Computed values

- Hf₄BP₃ (space group #221): SevenNet-0 (machine-learned potential) energy of formation -1.11 eV/atom
- VScO3 (space group P63/mmc): GGA-PBEsol energy of formation -2.71 eV/atom
- W2InC (space group P63/mmc): GGA-PBEsol energy of formation 0.18 eV/atom
- MgHg₃SSe₃ (space group #156): LDA energy of formation -0.53 eV/atom